{"formula": "Tl2(SeH)I", "sg": "P2_1/m", "xc": "r2SCAN+rVV10", "splitting of the top two valence bands [eV]": 0.23}
{"formula": "LiAlSi2O6", "sg": "P21/c", "xc": "r2SCAN", "splitting of the top two valence bands [eV]": 0.00}